First-principles data

formula & case & functional & greatest force pulling the SiCl back [eV/Å] & rise of the SiCl at the greatest force [Å] & angle of its flight from the normal (as the SiCl comes clear) [degrees] & kinetic energy of its lateral motion (as the SiCl comes clear) [eV] & kinetic energy of its rotation and vibration (as the SiCl comes clear) [eV] & kinetic energy of the slab (as the SiCl comes clear) [eV] \\
\hline
Si0.5Ge0.5(100)-(2×1) with one H per dimer atom and 4.9 Cl per nm² substituted for H & recoil ejection of SiCl from the surface, 7.965 eV center-of-mass recoil of SiCl along the outward normal, with its Si atom 2.03 Å below the highest atom and 3 Si-Ge bonds to the substrate, cell area 1.22 nm², T = 0 K, one trajectory & r2SCAN molecular dynamics & 4.07 & 1.08 & 34 & 0.30 & 0.12 & 0.65 \\